DFT results

1. SrSiO3 (space group P-1), Fe substituting for Si (site 3 of 3), 1 in 6: HSE06 a-axis lattice constant 6.937 Å, b 6.983 Å, unit cell dimension c 9.861 Å, mean dopant–neighbour distance over the 4 closest atoms 1.775 Å, atomic volume change ΔΩ/Ω_0 0.810 %
2. Bi2Fe4O9 (space group Pbam), Zn substituting for Bi, 1 in 4: r2SCAN (remark: not the ground state) a-axis lattice constant 8.079 Å, b 8.352 Å, unit cell dimension c 6.054 Å, mean dopant–neighbour distance over the 4 closest atoms 2.055 Å, atomic volume change ΔΩ/Ω_0 -0.742 %
3. Ba2ScBiO6 (space group R-3): PBEsol a-axis lattice constant 5.912 Å, unit cell dimension c 14.44 Å, theoretical density 7.122 g/cm3, mean nearest-neighbour (NN) spacing 2.231 Å, average nearest-neighbor distance around Ba (CN = 12) 2.955 Å
4. ZrSn3Se8 (space group P2/m), Bi substituting for Se (site 1 of 3), 1 in 16: r²SCAN+D3(BJ) a-axis lattice constant 5.900 Å, b 7.775 Å, unit cell dimension c 6.908 Å, mean dopant–neighbour distance over the 3 closest atoms 3.028 Å, atomic volume change ΔΩ/Ω_0 -0.084 %
5. Ag8Sn (space group I4/mmm): r2SCAN a-axis lattice constant 8.891 Å, unit cell dimension c 4.088 Å, theoretical density 10.09 g/cm3, mean nearest-neighbour (NN) spacing 2.892 Å, shortest interatomic distance 2.873 Å
6. Zr2Rh3Si (space group R-3m): r2SCAN a-axis lattice constant 5.323 Å, unit cell dimension c 11.65 Å
7. Ba2WO5 (space group Pnma), W-site Mo, 1 in 4: r2SCAN a-axis lattice constant 7.421 Å, b 5.743 Å, unit cell dimension c 11.51 Å, mean dopant–neighbour distance over the 6 closest atoms 1.949 Å, atomic volume change ΔΩ/Ω_0 -0.091 %
8. tin disulfide (space group R-3m), Sn-site Fe (site 1 of 2), 1 in 12: r²SCAN+rVV10 a-axis lattice constant 3.641 Å, unit cell dimension c 53.33 Å, mean dopant–neighbour distance over the 6 closest atoms 2.363 Å, atomic volume change ΔΩ/Ω_0 -1.768 %
9. Ag2AlAsS4 (space group P1): r2SCAN a-axis lattice constant 5.032 Å, b 6.240 Å, unit cell dimension c 6.415 Å
10. tin telluride (space group P-3m1): r2SCAN a-axis lattice constant 4.398 Å, unit cell dimension c 7.867 Å
11. K2CuIrH6 (space group P-3m1): HSE06 a-axis lattice constant 5.732 Å, unit cell dimension c 4.993 Å, theoretical density 3.974 g/cm3, mean nearest-neighbour (NN) spacing 1.955 Å, shortest interatomic distance 1.681 Å
12. YZrCo2 (space group P4/mmm), Y-site Ca, 1 in 8: r2SCAN a-axis lattice constant 3.273 Å, unit cell dimension c 6.661 Å, mean dopant–neighbour distance over the 14 closest atoms 3.119 Å, atomic volume change ΔΩ/Ω_0 -0.091 %
13. Ti3Si2 (space group P4/mbm): r2SCAN a-axis lattice constant 6.672 Å, unit cell dimension c 3.398 Å
14. La2Cu3ZnAl4 (space group P-4m2): r2SCAN a-axis lattice constant 4.295 Å, unit cell dimension c 10.29 Å
15. Ge2SeTe (space group Pmc2_1): r²SCAN+rVV10 a-axis lattice constant 3.977 Å, b 4.604 Å, unit cell dimension c 11.37 Å, theoretical density 5.612 g/cm3, mean nearest-neighbour (NN) spacing 2.601 Å, average interlayer spacing 5.686 Å
16. La3Sb2S (space group P-3m1): r2SCAN a-axis lattice constant 4.491 Å, unit cell dimension c 10.93 Å, theoretical density 6.022 g/cm3, mean nearest-neighbour (NN) spacing 3.141 Å, shortest interatomic distance 3.060 Å
17. D019 Fe3Ga, Fe-site Pt, 16.7% Pt: r2SCAN a-axis lattice constant 5.261 Å, unit cell dimension c 4.264 Å, mean dopant–neighbour distance over the 12 closest atoms 2.646 Å, atomic volume change ΔΩ/Ω_0 5.636 %
18. Pb3Sn2S5 (space group Immm): r2SCAN a-axis lattice constant 4.178 Å, b 5.917 Å, unit cell dimension c 20.91 Å
19. MgAuF5 (space group P-1): HSE06 a-axis lattice constant 3.818 Å, b 5.144 Å, unit cell dimension c 5.460 Å
20. K2PdS2 (space group Immm): r2SCAN a-axis lattice constant 3.615 Å, b 7.143 Å, unit cell dimension c 9.364 Å, theoretical density 3.417 g/cm3, mean nearest-neighbour (NN) spacing 2.729 Å, shortest interatomic distance 2.382 Å
21. Sr3NbTi2O9 (space group P-3m1), O-site N (next to 2 Ti), 1 in 27: r2SCAN a-axis lattice constant 5.589 Å, unit cell dimension c 6.856 Å, mean dopant–neighbour distance over the 2 closest atoms 1.879 Å, atomic volume change ΔΩ/Ω_0 0.226 %
22. KNbO3 (space group Amm2), Cs substituting for K, 16.7% Cs: HSE06 a-axis lattice constant 3.946 Å, b 5.797 Å, unit cell dimension c 5.848 Å, mean dopant–neighbour distance over the 12 closest atoms 2.919 Å, atomic volume change ΔΩ/Ω_0 3.033 %
23. ScSb3Se6 (space group Cm): r²SCAN+D3(BJ) a-axis lattice constant 6.891 Å, b 3.979 Å, unit cell dimension c 19.35 Å
24. GaAl3P3As (space group Cm): r2SCAN a-axis lattice constant 12.95 Å, b 3.904 Å, unit cell dimension c 6.763 Å
25. CrMn2Ni (space group Fm-3m), Ni-site Au, 1 in 8: PBEsol (remark: doubtful) a-axis lattice constant 5.692 Å, mean dopant–neighbour distance over the 8 closest atoms 2.568 Å, atomic volume change ΔΩ/Ω_0 2.445 %
26. Cu2CdIn2Se5 (space group P1): r2SCAN a-axis lattice constant 4.162 Å, b 5.856 Å, unit cell dimension c 11.02 Å
27. Sr2FeAlO6 (space group P4/mmm), Ge substituting for Al, 1 in 4: r2SCAN a-axis lattice constant 3.799 Å, unit cell dimension c 7.596 Å, mean dopant–neighbour distance over the 6 closest atoms 1.900 Å, atomic volume change ΔΩ/Ω_0 0.050 %
28. La6RhCo (space group R-3), Rh-site Ni, 1 in 4: r2SCAN a-axis lattice constant 6.845 Å, unit cell dimension c 19.78 Å, mean dopant–neighbour distance over the 6 closest atoms 2.847 Å, atomic volume change ΔΩ/Ω_0 -1.335 %
29. YCu3Al2 (space group Cmcm), Y-site Zr, 1 in 4: r2SCAN a-axis lattice constant 9.412 Å, b 7.654 Å, unit cell dimension c 5.249 Å, mean dopant–neighbour distance over the 19 closest atoms 3.202 Å, atomic volume change ΔΩ/Ω_0 -3.153 %
30. Ta4AlC3 MAX phase, Ta-site Ti (6-fold site), 4.17% Ti: r2SCAN a-axis lattice constant 3.117 Å, unit cell dimension c 24.18 Å, mean dopant–neighbour distance over the 6 closest atoms 2.205 Å, atomic volume change ΔΩ/Ω_0 -0.466 %
31. Sc2NbPt9 (space group P4/mmm): PBEsol a-axis lattice constant 3.953 Å, unit cell dimension c 11.86 Å
32. Pt5ZnAs (space group P4/mmm), As-site P, 1 in 4: r2SCAN a-axis lattice constant 3.919 Å, unit cell dimension c 7.063 Å, mean dopant–neighbour distance over the 8 closest atoms 2.455 Å, atomic volume change ΔΩ/Ω_0 -1.077 %